First-principles data

When cubic AlNbO4 (F-43m, #216) is calculated with r2SCAN+D3(BJ)-ATM (remark: doubtful), the harmonic average of the effective mass of holes over crystal directions is 2.346 m₀.

We ran PET-OMAD-S+D3(BJ) (machine-learned potential) on monoclinic TlZnInI2Br4 (C2, #5) (remark: without LO-TO splitting) and found that its ω_max(Γ) is 188 cm-1.

When Mg2ZrTi (P4mm) is calculated with HSE06, the volume is 21 Å³ per atom.

When hexagonal ZrNiCdAl (P-6m2, #187) is calculated with r2SCAN, the calculated energy band gap is 0.0 eV.

We ran PET-OMat-S+D3(BJ) (machine-learned potential) on Mg2CdHg4Se7 (R3m) and found that its Hill-averaged shear modulus GH is 13.94 GPa, its E_VRH is 38.14 GPa, its elastic stiffness c11 is 72.32 GPa, its elastic stiffness c12 is 38.84 GPa, its elastic stiffness c13 is 33.95 GPa and its elastic stiffness c33 is 73.32 GPa.

When rhombohedral NaScIn2Cl6 (R3, #146) is calculated with PBEsol, the volume is 27 Å³ per atom.

We ran PBEsol on orthorhombic KLi2Sb (Pmmn, #59) (remark: doubtful) and found that its mean high-frequency relative permittivity is 6.818, its lattice thermal conductivity at 300 K, averaged over x, y and z is 1.958 W m⁻¹ K⁻¹, its mean phonon thermal conductivity κph at 300 K, excluding phonon-isotope scattering is 1.979 W m⁻¹ K⁻¹ and its direction-averaged n(0) is 2.611.

When trigonal BaGe2 (P-3m1, #164) is calculated with r2SCAN, the cell parameter a is 4.243 Å, the c-axis length is 5.370 Å, the mass density is 5.604 g/cm^3 and the average distance from each atom to its closest neighbor is 2.849 Å. Measurements on BaGe2 (orthorhombic BaSi2 type, Pnma) find a density of 5.14 g/cm³.